First-principles data

crystal  symmetry  theory  effective mass of electrons [mₑ]
triclinic PoS (polonium sulfide)  #1  r2SCAN+rVV10  0.50
Ga2(SeO3)3  P63/m  DFT-r2SCAN  0.63
triclinic C15H13FN2O3  #2  r2SCAN+rVV10  20.00
C20H13Br2P  P-1  r2SCAN+rVV10  3.60
monoclinic ZnCoTe3O8  #5  r2SCAN+U  3.60
triclinic C16H17IN2O3  #2  r2SCAN+rVV10  5.40
triclinic C18H18N4O4  #2  r2SCAN+rVV10  7.40
monoclinic KCaBeCl5  #15  r2SCAN+rVV10  0.66
orthorhombic Ba2Sb2S5  #46  r2SCAN+rVV10  0.43
MgNiF4  I41md  r2SCAN+U  4.80
Na2SrMg(PO4)2  C2/c  DFT-r2SCAN  0.48
monoclinic Cs3Ta2S11  #14  r2SCAN+rVV10  7.40
cubic Fr2YCuBr6  #225  r2SCAN+rVV10  0.47
orthorhombic Sr5SiSb2  #62  r2SCAN+rVV10  0.82
trigonal LaCrPuO6  #163  DFT-r2SCAN  34.00
monoclinic Tl3Nd2AcTe6  #12  r2SCAN+rVV10  0.59
monoclinic LiSrAlF6 (lithium strontium aluminum fluoride)  #14  DFT-r2SCAN  0.59
rhombohedral CuAu3Te2  #166  r2SCAN+rVV10  0.22
monoclinic C9H12O3S  #4  r2SCAN+rVV10  2.50
CsTmCdBr6  P312  r2SCAN+rVV10  0.70
orthorhombic Sr3GeH2  #63  r2SCAN+rVV10  0.28
rhombohedral Na2PbHgBr6  #146  r2SCAN+rVV10  0.97
monoclinic Mg3ZrTi2N6  #12  DFT-r2SCAN  0.47
LiGaSnF6  P312  DFT-r2SCAN  0.73
monoclinic BaSr(SO3)2  #15  DFT-r2SCAN  2.30
orthorhombic CaGeS2  #26  DFT-r2SCAN  0.30
monoclinic Rb2Li2PaS4  #12  r2SCAN+rVV10  6.70
monoclinic Rb2PmHoS4  #10  r2SCAN+rVV10  0.57
C16H12N2O3  P-1  r2SCAN+rVV10  2.90
tetragonal SrAl2Te4  #87  r2SCAN+rVV10  0.41
monoclinic Ba2Pd(PO4)2  #12  DFT-r2SCAN  2.50
orthorhombic ordered Mg0.25Cd0.75O  #47  DFT-r2SCAN  0.20